elementary step RuO4* + * → RuO3* + O* on Ru(10-11) / rev-vdW-DF2 (remark: this method missed its lab check; it probably has a faster way to split) / activation barrier from the adsorbed reactant: 0.12 eV / energy of the transition state relative to the gas-phase reactant: -6.08 eV
K on Ta's site in amorphous Ta4N5, mean over sites / r²SCAN (remark: a learned potential made the glass) / Bader charge of K: 0.71 e / Bader volume of K: 14.2 Å³ / magnetic moment of K: 0.0 μB / distance from K to its nearest atom: 2.42 Å
beta-Ga2O3, Cu_{Ga} defect, charge 0, spin 1, on the Ga site with 6 O at a mean 2.00 Å, about Cs symmetry, nucleus: Ga with 6 O at 1.94 to 2.08 Å, 3.04 Å from the atom with the most spin, mean of 2 alike / HSE (remark: the isotropic part lacks core polarization) / principal ⁶⁹Ga hyperfine value (smallest in size): -16.1 MHz / principal ⁶⁹Ga hyperfine value (middle in size): -17.0 MHz / principal ⁶⁹Ga hyperfine value (largest in size): -17.7 MHz
pair of neutral Se and Ru atoms in vacuum, lowest electronic state found, head-on collision, by centre-of-mass energy / scalar-relativistic CCSD(T) (remark: not checked against measurements) / distance of closest approach (at 1 eV): 1.748 Å / distance of closest approach (at 3 eV): 1.680 Å / distance of closest approach (at 10 eV): 1.538 Å / distance of closest approach (at 30 eV): 1.352 Å / distance of closest approach (at 100 eV): 1.113 Å / distance of closest approach (at 300 eV): 0.878 Å
hexagonal La2O3 (#164), V_{La} defect, net spin 1 μB at charge 0 and 0 μB at charge -1, in a metastable form at charge -1 / DD-r²SCAN (remark: the same atoms are lower as another defect) / transition level above valence band (0/-1): 1.56 eV / transition level below conduction band (0/-1): 4.47 eV
RuO(OH)* → RuO2* + H* on the Al-terminated RuAl(100) surface / RPBE//rev-vdW-DF2 / activation barrier from the adsorbed reactant: 1.11 eV
H-terminated Ge(110) (apart from the reaction site), band of the Si-H stretch of SiH bonded to two Cl and Ge (one mode per cell) at the reacting site after the step SiH2Cl2(g) → SiHCl2* + H* (at two bonded surface atoms (bare Ge and bare Ge)), 1.4 nm² cell / rev-vdW-DF2 (remark: the product may have lower forms) / harmonic wavenumber: 2166 cm-1
BaPtSi3 (I4mm), r2SCAN structure / HSE / mean Fermi velocity: 8.12 ×10⁵ m/s
amorphous oxide of In and Zn in the atomic ratio 1:3, Zn atom (bonded to 4 O; 3.82 Å from the defect) at interstitial H (charge +1; as a hydroxyl; nearest metals Zn at 2.3 Å, Zn at 2.4 Å, Zn at 2.4 Å, Zn at 2.6 Å and Zn at 2.6 Å) / LAK on r²SCAN geometries (remark: such values missed their lab check; a learned potential made the glass; the sign means little, as η is near 1) / quadrupole coupling C_Q of ⁶⁷Zn: 18.0 MHz
zinc-blende SiGe (F-43m), Se on Si's site, an ordered alloy, net spin 0 μB at charge +2 and 1 μB at charge +1 / HSE / mass-weighted displacement ΔQ between the charge states (+2/+1): 0.61 amu^½ Å / largest displacement of an atom between the charge states (+2/+1): 0.02 Å
gas-phase oxidative addition of CH3OH to Ru(CO)3 to form RuH(CH3O)(CO)3 / ωB97X-D3(BJ) / activation entropy at 298 K and 1 bar (from separated reactants, singlet path): -167.4 J/(mol K) / zero-point contribution to the activation enthalpy (from separated reactants, singlet path): -5.6 kJ/mol
adsorbate-free Rh(111), S atom (bonded to O and 2 Cl, and to Rh of the surface) of intact adsorbed SOCl2, coverage 1.01 per nm² / r²SCAN on r²SCAN+rVV10 geometries (remark: at best metastable, as a reacted form is lower) / Bader charge of S (ground state): 1.38 e / Bader charge of S (with the core hole, counting its charge): 0.91 e / adsorbate's gain of Bader electrons with the core hole (which overstates the charge transfer): 1.13
substrate-free Hf0.5Zr0.5O2 film 6 cation layers thick, cut parallel to the (100) plane of the antipolar Pbca crystal, indexed on a 10.0 × 5.2 × 5.1 Å cell, Hf and Zr in alternate planes, in-plane lattice relaxed, with areas as cut, bare / r²SCAN+rVV10 (remark: this method missed its lab check) / change from the bulk in the spacing between cation layers 1 and 2 (counted from the surface, mean of both faces): -2.5 % / change from the bulk in the spacing between cation layers 2 and 3 (counted from the surface, mean of both faces): 0.1 % / change from the bulk in the spacing between cation layers 3 and 4 (counted from the surface, mean of both faces): -0.4 %
tetragonal P42/nmc ZrO2 with Y substituting 6.25% of the cation sites and charge-compensating vacancies on 1.56% of the O sites, clamped to the polar phase's (001) plane at -2% biaxial strain, in its own lowest orientation, one quasi-random Zr30Y2O63 cell / r²SCAN+rVV10 (remark: this method missed its lab check) / mean static permittivity (at fixed strain): 34.5 / static permittivity normal to the film (at fixed strain, with its fourfold axis in the film's plane): 43.3 / lowest principal static permittivity (at fixed strain): 20.8 / middle principal static permittivity (at fixed strain): 38.4 / highest principal static permittivity (at fixed strain): 44.2
Zr-doped rutile TiO2 (1 Zr replacing Ti in 16 formula units), stress-free, space group Fmmm, the ideal rutile cell's axes a ≤ b / r²SCAN+rVV10 (remark: not checked against measurements; functionals disagree on whether it's polar; its symmetry isn't settled; undoped rutile TiO2 comes out much too soft; includes local shifts around the defects) / ionic polarization from formal charges: 0.0 μC/cm²
gas-phase dissociative ionization e⁻ + MoO2EtCl → Mo(O)EtCl + O⁺ + 2 e⁻ / ωB97M-V//ωB97X-D3(BJ) (remark: not checked against measurements; a ground state's spin is unsure) / thermochemical threshold energy at 0 K: 19.96 eV
gas-phase dipolar dissociation e⁻ + C3F3 → CF2C⁻ + CF⁺ + e⁻, parent molecule: trifluoropropargyl radical / r²SCAN-D4//ωB97X-D3(BJ) (remark: not checked against measurements) / thermochemical threshold energy at 0 K: 12.73 eV
the reaction Al(C2H5)(Cp)* → Al(C2H5)* + (Cp)* on Al/Ni-terminated NiAl(110) / r²SCAN+rVV10//rev-vdW-DF2 (remark: this method puts whole depositions too far uphill) / reaction energy (each species adsorbed separately): -0.34 eV
gaseous YCl2, name: yttrium dichloride / B2GP-PLYP-D3(BJ)//ωB97X-D3(BJ) (remark: not checked against measurements) / vertical ionization energy: 6.72 eV / adiabatic ionization energy: 6.63 eV / vertical electron affinity: 1.38 eV / adiabatic electron affinity: 1.52 eV / anion vertical detachment energy: 1.62 eV
Cu at the Mo(110)/TaN(0001) coincidence interface with Ta-terminated WC-type TaN, one solute atom per 1.05 nm², matched at 15:14 surface cells, rotated by 0.4°, TaN strained by 1.4% and -0.7% / RPBE (remark: the same calculation in r2SCAN missed its lab check; an idealized interface, with no sites tried inside the TaN) / Rice-Wang change in the work of separation per solute atom (negative if embrittling) (solute on the Mo fracture surface): -0.55 eV
the gas-phase reaction Zr(NCO)(OMe)3 → Zr(OMe)3 + NCO / PBE0-D3(BJ) (remark: not checked against measurements) / bond dissociation enthalpy at 298 K: 499.8 kJ/mol / reaction entropy at 298 K and 1 bar: 179 J/(mol K)
otherwise hydrogen-covered silicon (001)-(2×1) surface with SB steps in the rebonded configuration, reaction Ge2H6(g) → GeH3* + GeH3* (dissociative adsorption) at the two atoms of the upper terrace's last dimer (bare Si and bare Si), 4.73 nm² cell / transition-state theory on HSE06-D3(BJ)//r²SCAN+rVV10 (remark: r2SCAN+rVV10 missed its lab check on barriers) / log10 of the rate of crossing the barrier in s⁻¹ (from the gas at 1 Torr, per free site, 400 °C): 1.0 / log10 of the rate of crossing the barrier in s⁻¹ (from the gas at 1 Torr, per free site, 600 °C): 1.2 / log10 of the rate of crossing the barrier in s⁻¹ (from the gas at 1 Torr, per free site, 800 °C): 1.3 / log10 of the rate of crossing the barrier in s⁻¹ (from the gas at 1 Torr, per free site, 1000 °C): 1.4 / log10 of the rate constant of crossing the barrier in s⁻¹ (from the adsorbed state, 400 °C): 8.6 / log10 of the rate constant of crossing the barrier in s⁻¹ (from the adsorbed state, 600 °C): 9.5
CH2NH adsorbed on Ru/Si-terminated CsCl-type RuSi(110) / optB88-vdW//rev-vdW-DF2 (remark: the same calculation in rev-vdW-DF2 missed its lab check on binding energies) / harmonic free energy of adsorption at 10 Pa (200 °C): 0.19 eV / harmonic free energy of adsorption at 10 Pa (300 °C): 0.46 eV / harmonic free energy of adsorption at 10 Pa (400 °C): 0.74 eV
Mo(CH3NCH2)(ads) on Mo(111) / rev-vdW-DF2 / net Bader charge on the adsorbate: -0.74 e / work function change on adsorption (one adsorbate per 1.2 nm²): -0.30 eV / highest harmonic wavenumber of the adsorbate: 2986 cm-1
Zr2Si (#140) / RPBE + Boltzmann transport (remark: the same calculation in r2SCAN missed its lab check) / phonon-limited resistivity at 373 K (along a): 43.2 μΩ cm / phonon-limited resistivity at 373 K (along c): 15.9 μΩ cm / phonon-limited resistivity at 373 K (averaged over directions): 27.5 μΩ cm
gaseous Mo(N2), name: (dinitrogen)molybdenum / ωB97M-V//ωB97X-D3(BJ) / Mo 5s share of the orbital emptied by vertical ionization: 96 % / root-mean-square radius of the orbital emptied by vertical ionization: 2.0 Å
amorphous oxide of In and Ga in the atomic ratio 3:1, Ga atom (with a share of the trapped electrons; neighbours O at 1.85, 1.87 and 1.97 Å; nearest metal Ga at 2.97 Å; 1.62 Å from the defect) at an O vacancy (charge 0; the missing O was bonded to 2 In and 1 Ga; nearest metals Ga at 1.6 Å, In at 2.0 Å, In at 2.2 Å, Ga at 3.0 Å and In at 3.5 Å) / LAK on r²SCAN geometries (remark: such values missed their lab check; a learned potential made the glass) / quadrupole coupling C_Q of ⁷¹Ga: 15.9 MHz / field-gradient asymmetry η: 0.46
gas-phase reaction B(iPr)Cl2 → BCl2 + iPr / a collision-limit estimate on ωB97M-V//PBE0-D3(BJ) (remark: not checked against measurements) / log10 of an upper bound on the high-pressure rate constant in s⁻¹ (200 °C): -26.9 / log10 of an upper bound on the high-pressure rate constant in s⁻¹ (300 °C): -18.8 / log10 of an upper bound on the high-pressure rate constant in s⁻¹ (400 °C): -13.1
Si(CH3)(OC(CH3)(CHC(CH3)(O)))* → SiOC(CH3)(CHC(CH3)(O))* + CH3* on Cu(111) / RPBE//rev-vdW-DF2 (remark: not checked against measurements) / reaction energy (each species adsorbed separately): 0.94 eV
beta-Si3N4 (P63/m), Zn on Si's site, charge -1, spin 1/2, about Cs symmetry, nucleus: N with 3 Si at 1.72 to 1.74 Å, 2.77 Å from the atom with the most spin, mean of 2 alike / HSE / principal ¹⁴N hyperfine value (smallest in size): -0.24 MHz / principal ¹⁴N hyperfine value (middle in size): -0.25 MHz / principal ¹⁴N hyperfine value (largest in size): 3.47 MHz / core-polarization part of the isotropic ¹⁴N hyperfine coupling: -1.03 MHz
substrate-free film of 6 cation layers cut parallel to (0001) from a wurtzite-type ZnO crystal (P63mc), 2×2 cell, with 2 × (F⁻ added on the positive face and H⁺ added on the negative face) per 36 Å² cell / PBEsol on r²SCAN+rVV10 geometries (remark: not checked against measurements; rough, as the bare film leaves this phase) / energy change from the bare film (per pair of charges put on the faces, taking up HF, negative if favorable): -2.825 eV
the gas-phase reaction Si(vinyl)Cl3 → SiHCl3 + C2H2 / ωB97M(2)//PBE0-D3(BJ) (remark: not checked against measurements) / activation enthalpy at 298 K (one step): 383.1 kJ/mol